Simulation summary

Within r2SCAN + defect scattering theory, C substituting for Si in an off-center position in tetragonal platinum silicide Pt$_2$Si [I4/mmm] (remark: not checked against measurements; may not be converged with the cell's size; spin-orbit coupling would change it) is found to have a Tr(Δρ$_0$)/(3c) (c → 0) of 6.17 μΩ cm per at.%, an a-axis residual resistivity per atomic percent in the dilute limit of 7.29 μΩ cm per at.% and a residual resistivity increase per at.% of defects along [001], dilute limit of 3.93 μΩ cm per at.%.
Within scalar-relativistic r2SCAN, an isolated pair of neutral Te and W atoms (lowest electronic state found, relative to the separate atoms) (remark: not checked against measurements) is found to have an interatomic potential at 0.4 Å of 8357.6 eV, an interatomic potential at 0.45 Å of 5774.9 eV, an interatomic potential at 0.5 Å of 4123.1 eV, an interatomic potential at 0.6 Å of 2255.8 eV, an interatomic potential at 0.7 Å of 1290.3 eV and an interatomic potential at 0.8 Å of 761.9 eV.
Within LAK on r2SCAN geometries, a Zn atom (bonded to 3 O and 1 H; to 4 O without the defect; 1.99 Å from the defect) at an O vacancy holding one H (charge -1; as H on metal; the missing O was bonded to 2 In and 2 Zn; nearest metals Zn at 2.0 Å, In at 2.1 Å, In at 2.3 Å, Zn at 2.4 Å and Ga at 2.7 Å) in amorphous In-Ga-Zn oxide (In:Ga:Zn = 2:1:2) (remark: such values missed their lab check; a learned potential made the glass; it may ionize in a larger cell; metals trap two of the electrons, and in HSE06 such forms are almost never as stable as charge +1) is found to have a ⁶⁷Zn quadrupole coupling constant (C_Q) of 20.7 MHz.
Within r2SCAN+rVV10, a free-standing (112) slab of tetragonal (P42/nmc) ZrO$_2$ with 6 cation layers (indexed on a 3.6 × 3.6 × 5.2 Å cell, bare, held to its symmetry) (remark: not checked against measurements) is found to have an energy of the parent bulk crystal relative to the bulk monoclinic (P21/c) phase of 60.9 meV per cation.